DFT results

[r2SCAN] HfGeSn₂Se₈ (space group #2), fixed HfZrSn₂Se₈ cell (remark: doubtful: the average over energy may be far from the value at the Fermi level itself, and can even change the other way): DOS within ~0.4 eV of EF = 0.358 states/eV per atom
[r2SCAN] BaOsFeO₆ (space group #162): DOS within ~0.4 eV of EF = 0.421 states/eV per atom, spin polarisation in the vicinity of the Fermi level = -22.54 %, maximum local spin moment = 2.434 μB, ΔE vs. P312 order = 71.12 meV atom⁻¹
[MS-B86bl] Ba3Nb2ZrO9 (space group P-3m1): DOS within ~0.4 eV of EF = 0.237 states/eV per atom
[r2SCAN] MnGa₂Al₆ (space group #189), P6̄2m configuration, 67% heteroatomic pairs (remark: not the ground state; doubtful): DOS within ~0.4 eV of EF = 0.391 states/eV per atom, energy measured from that of the P6̄2m ordering with an unlike-pair fraction of 0% = 94.44 meV atom⁻¹
[WC] Ti₂PtAl₃ (space group #194): DOS within ~0.4 eV of EF = 0.965 states/eV per atom, maximum local spin moment = 0.008 μB
[PBEsol] Ti2SiCrC4 (space group P3m1), on the lattice of Ti2SiMoC4: DOS within ~0.4 eV of EF = 0.332 states/eV per atom, spin polarisation in the vicinity of the Fermi level = 40.55 %, maximum local spin moment = 1.859 μB
[PBEsol] Ba₅YC₆ (space group #12), 1 GPa: DOS within ~0.4 eV of EF = 1.121 states/eV per atom
[r2SCAN] Fe₁₀CoPd (space group #12), [010] axis strained uniaxially by -2%: DOS within ~0.4 eV of EF = 0.531 states/eV per atom, spin polarisation in the vicinity of the Fermi level = -51.63 %, maximum local spin moment = 3.014 μB, energy difference ΔE with respect to the unstrained lattice = 2.198 meV atom⁻¹, applied uniaxial stress (σ > 0 for tension) = -3.108 GPa